Simulation summary

r²SCAN on HSE06 geometries gives W on In's site next to a vacancy of In in InGaZnO4 [P2/m] (Ga and Zn ordered in rows, charge +1, spin 1/2, on the In site with 6 O at a mean 2.19 Å and the In site with 6 O at a mean 2.19 Å, about C1 symmetry, nucleus: In with 6 O at 2.09 to 2.28 Å, 2.23 Å from the atom with the most spin) a ¹¹⁵In nuclear quadrupole coupling constant of 146 MHz and an atomic spin population (Voronoi partitioning) of -0.006 electrons.
PBEsol with a finer k-mesh on r²SCAN+rVV10 geometries gives a shorted MIM structure with TiN(001) plates and a (001)-oriented P4mm PbTiO3 insulator (17 cation planes thick, ending in PbO, rock-salt TiN strained to fit the film, abrupt single-domain model) (remark: the same calculation in r2SCAN+rVV10 missed its lab check; the electrode is strained by up to 8.1%; carriers spilled into the film in r2SCAN+rVV10, so barriers and fields reflect a pinned band edge, not the interface; includes any change in the interface's bonding) a change in the interfacial barrier E_C − E_F on ferroelectric switching (P away from minus toward the electrode) of -0.06 eV.
r²SCAN predicts that Si on B's site next to a vacancy of N in BN [F-43m] (charge -2) (remark: such values missed their lab check) has an initial-state E_B(defective) − E_B(pristine) for N 1s, averaged over 3 atoms 2.0 Å from the defect center of -2.21 eV and an initial-state E_B(defective) − E_B(pristine) for N 1s, averaged over 5 atoms 2.7 Å from the defect center of -1.52 eV.
r²SCAN+rVV10 predicts that the etch step (*O)Si(OH)3 + HF(g) → *OH + SiF(OH)3(g) (HF breaking the last Si-O back bond; once the site has reacted with 1 H2O) on α-quartz SiO2(0001) with 9.7 geminal silanols per nm² (1.44 nm² cell) (remark: not checked against measurements) has a reactant adsorption energy (negative if bound) of -0.36 eV, an energy of the separated products relative to the separated reactants of 0.46 eV, a ΔE (separated reactants → adsorbed products) of -0.75 eV and an energy required to desorb the volatile reaction product of 1.21 eV.
r²SCAN predicts that self-localized holes in the peroxide configuration (q = +2) in an amorphous In-Ga-O network with 1 In to every 2 Ga (charge +2, as a peroxide ion, with O bonded to Ga at 1.86 Å, Ga at 1.98 Å, and O bonded to In at 2.21 Å, In at 2.31 Å) (remark: a learned potential made the glass) has a d(O–O) of 1.473 Å, a harmonic wavenumber of the highest localised defect vibration (host immobilised) of 892 cm⁻¹ and an avg. Bader charge per atom of that O of -0.70 e.
transition-state theory on rev-vdW-DF2//r²SCAN+rVV10 predicts that the reaction Ru(dmbd)(CO)3 → C9H9O3Ru* + H* (by C-H scission; Ru(dmbd)(CO)3 = tricarbonyl(2,3-dimethylbutadiene)ruthenium) on bare (0001) face of ruthenium (1.01 nm² cell, gas at 10 Pa) (remark: this method missed its lab check on sticking probabilities; with estimated vibrations) has a base-10 logarithm of the unimolecular rate constant from the adsorbed state in s⁻¹ at 250 °C of 10.9.
r²SCAN+rVV10 predicts that tetrakis(dimethylamido)hafnium adsorbed on a full inhibitor layer of acetylacetone (enol) (bound by Hacac → C5H7O2* + ½ H2; 2.7 per nm²), less one molecule per cell, on bare (110) face of tungsten (1.48 nm² cell) has a shortest distance from the molecule's H to the surface's W of 2.52 Å, a height of the precursor Hf atom above the topmost heavy atom of the undisturbed layer of 2.5 Å and a net QTAIM (Bader) charge of the adsorbed species of 0.00 e.
ωB97M-V/SMD//B3LYP-D4 with 12 explicit outer waters predicts that Cu(C2H7NO)(H2O)⁺ (aq) (linear, singlet, ligand bound by 1 amine N, protonated at alcohol O; ligand, in any protonation state: ethanolamine) has a total IAO charge of the explicit outer hydration shell of 0.17 e.
transition-state theory on HSE06-D3(BJ)//r²SCAN+rVV10 predicts that the reaction [C2H3O2]* + RuCp2 → C5H5* + [C2H3O2]Ru(C5H5) (RuCp2 = bis(cyclopentadienyl)ruthenium) at a full inhibitor layer of acetic acid (bound by AcOH + NH2* → C2H3O2* + NH3; 4.3 per nm²), less one molecule per cell, on amorphous Si3N4, surface groups: 4.3 NH2/nm² + 4.3 NH/nm² (1.16 nm² cell, gas at 10 Pa) (remark: not checked against measurements; from a constrained structure, not a true saddle; its edge-sharing tetrahedra may be unusually reactive; one patch of a glass that a learned potential made; the slab has a lower form; with estimated vibrations) has a base-10 logarithm of the unimolecular rate constant from the adsorbed state in s⁻¹ at 250 °C of -36.2.
LAK on r²SCAN geometries predicts that an O atom (neighbours Zn at 1.95 Å (which has 4 O), Zn at 1.97 Å (4 O), In at 2.17 Å (6 O), In at 2.19 Å (5 O); 2.5 Å from the defect) at interstitial H (charge -1; as H on metal; nearest metals Zn at 1.8 Å, Zn at 1.9 Å, In at 2.1 Å, Zn at 2.9 Å and Zn at 3.0 Å) in amorphous InZnO_x (In/Zn = 1/3) (remark: such values missed their lab check; a learned potential made the glass; usually not the lowest form at this charge) has a C_Q (e²qQ/h) of ¹⁷O of 1.75 MHz and an asymmetry parameter η of the electric field gradient tensor of 0.16.
transition-state theory on optB88-vdW//r²SCAN+rVV10 gives the reaction Ru(EtCp)2 → Ru(EtCp)* + EtCp* (Ru(EtCp)2 = bis(ethylcyclopentadienyl)ruthenium) at a full inhibitor layer of butanal (bound by butanal → C4H7O* + ½ H2; 5.9 per nm²), less one molecule per cell, on bare (110) face of molybdenum (1.54 nm² cell, gas at 10 Pa) (remark: not checked against measurements; from a constrained structure, not a true saddle; the final products' energy is unknown; the inhibitors move aside, over an unknown barrier; with estimated vibrations) a base-10 logarithm of the per-site net rate in s⁻¹ at 150 °C, assuming no competing reactions of -72.8, a base-10 logarithm of the per-site net rate in s⁻¹ at 250 °C, assuming no competing reactions of -59.2 and a base-10 logarithm of the per-site net rate in s⁻¹ at 350 °C, assuming no competing reactions of -49.9.
harmonic transition-state theory on rev-vdW-DF2 gives the bond scission of adsorbed PF2O that gives PFO* and F* on rhodium (111) (remark: this method missed its lab check on barriers) a log10 k_fwd (s⁻¹) at 200 °C of 0.5, a log10 k_fwd (s⁻¹) at 300 °C of 2.7, a log10 k_fwd (s⁻¹) at 400 °C of 4.2 and a base-10 logarithm of the per-site reverse rate constant in s⁻¹ at 300 °C and unit coverages of 7.0.
LAK on r²SCAN geometries predicts that a Zn atom (bonded to 4 O at 1.98 to 2.07 Å) in a-In–Ga–Zn–O with cation ratio In:Ga:Zn = 1:3:2 (defect-free, quenched sample 3) (remark: such values missed their lab check; a learned potential made the glass) has a ⁶⁷Zn quadrupolar coupling constant C_Q of 13.7 MHz.
RPBE-D3//r²SCAN+rVV10 gives NH2 adsorbed at the bare (-111) face of monoclinic HfO2 (coverage 0.76 per nm², intact) (remark: not checked against measurements) a binding energy to the surface (negative if bound) of -1.18 eV.
HSE06-D3(BJ)//r²SCAN+rVV10 with a ωB97M-V cluster correction gives the etch step (*Si)2(*SiF)SiF + MeOH(g) → (*Si)2(*SiF)Si(OCH3) + HF(g) (MeOH replacing F) on Si(100)-(2×1), with one F on each dimer atom (1.18 nm² cell) (remark: r2SCAN+rVV10 missed its lab check on barriers) an activation energy E_a with respect to the adsorbed reactant state of 0.87 eV, a transition-state energy minus the sum of the isolated reactant energies of 0.35 eV, a transition-state energy relative to the adsorbed products of 0.73 eV and an effective barrier (largest energy rise from an earlier to a later state along the pathway, including desorption) of 0.87 eV.
PBEsol ΔSCF on HSE06 geometries predicts that the mean line of the regular N atoms inside the Al0.25Ga0.75N in a stack of pseudomorphic Al0.25Ga0.75N on GaN(0001) (remark: one small model of the interface; the alloy is an ordered stand-in; includes this model's interface dipole) has a N 1s BE shift (reference: mean peak position inside the GaN) of -0.06 eV.
transition-state theory on r²SCAN+rVV10 gives the reaction SiH4(g) → SiH3* + H* (dissociative adsorption) at the two atoms of one dimer (bare Si and bare Si) on clean, fully strained Si0.5Ge0.5(001)-2×1, lattice-matched in plane to Si (strain −2.0%) (2.36 nm² cell) (remark: this method missed its lab check on barriers; one random arrangement of the alloy) a log10 of the number of barrier crossings per second per free site from the gas at 1 Torr, 400 °C of 3.1, a log10 of the number of barrier crossings per second per free site from the gas at 1 Torr, 600 °C of 3.1, a log10 of the number of barrier crossings per second per free site from the gas at 1 Torr, 800 °C of 3.1, a log10 of the number of barrier crossings per second per free site from the gas at 1 Torr, 1000 °C of 3.2, a log₁₀ of the first-order rate constant for reaction from the adsorbed state, in s⁻¹, at 400 °C of 9.4 and a log₁₀ of the first-order rate constant for reaction from the adsorbed state, in s⁻¹, at 600 °C of 10.1.
rev-vdW-DF2 on r²SCAN+rVV10 geometries predicts that one NO molecule in non-crystalline silicon oxycarbide containing 9 atom % C but no H (simulation cell Si42C10O64) (at one cell's bottleneck, in a ring of 10 Si, 1 C and 9 O atoms, centred 2.35 Å from the nearest atom of the undisturbed glass, closest contact N to O 2.46 Å) (remark: not checked against measurements; the glass is a bond-switching model; the search can miss sites where the gas takes an electron or reacts) has a permeation barrier (highest point on the lowest-barrier path through the glass, relative to the free gas) of 0.44 eV and an activation energy for diffusion, from the most stable site to the top of the easiest path through the glass of 0.79 eV.
r²SCAN+rVV10 predicts that Ir single atom + V_S(top) in free-standing GaS monolayer (remark: not checked against measurements; a trap on the path costs more to leave; from below, a trap on the path costs more to leave; the highest hop lies on one face, not in the crossing) has an out-of-plane diffusion barrier across the sheet from the top side, from the landing site of 4.26 eV and a ΔE‡ for upward passage through the sheet, relative to the landing site on the lower face of 0.08 eV.
HSE gives the point defect P(i) in 2H-molybdenum ditelluride (remark: a lower state may be missing; not converged with the cell's size; this method missed its lab check on levels) a spectral width of the emission at T = 300 K (h⁺ capture, initial q = 0) of 0.24 eV.
r²SCAN on HSE06 geometries predicts that O(C)-Vac(Si) in 3C-silicon carbide [F-43m, cubic] (3C polytype, charge 0, spin 1, about C3v symmetry, nucleus: C with 3 Si at 1.83 Å, with the most spin, mean of 3 alike) has an atomic spin population (Voronoi partitioning) of 0.532 electrons.
RPBE//rev-vdW-DF2 gives surface-bound SiCl2CH3 on silicon-terminated C54-TiSi2(111) (remark: the same calculation in rev-vdW-DF2 missed its lab check) a formation energy referenced to gas-phase CH4, SiH4, HCl and H2 of -1.01 eV.
r²SCAN predicts that Ti impurity at the fcc-Cu Σ13(510)[001] STGB (one solute atom per 0.98 nm²) (remark: only its sign was checked against measurements) has a solute-induced change in the work of separation per solute atom in the Rice-Wang model, solute staying where cleavage leaves it (negative = embrittling) of 1.04 eV and an areal change in separation energy caused by the solute, with no solute rearrangement to other sites on the fracture surface of 0.17 J/m².
transition-state theory on HSE06-D3(BJ)//r²SCAN+rVV10 gives the reaction C6H6N* + H2O → aniline + OH* at a full inhibitor layer of aniline (bound by aniline + OH* → C6H6N* + H2O; 4.5 per nm²) on a-Al2O3 slab with 7.2 surface OH per nm² (1.11 nm² cell, gas at 10 Pa) (remark: r2SCAN+rVV10 missed its lab check on layers' densities and losses; a higher saddle may lie on the way; one patch of a glass that a learned potential made; the slab has a lower form) an Arrhenius activation energy E_a with the adsorbed state as initial state, T = 250 °C of 1.25 eV, a base-10 logarithm of the unimolecular rate constant from the adsorbed state in s⁻¹ at 250 °C of 1.1, a decadic logarithm of the reverse reaction rate constant, k in s⁻¹, at 250 °C of 4.1 and a decadic logarithm of the reaction probability per incident molecule at 250 °C of -8.5.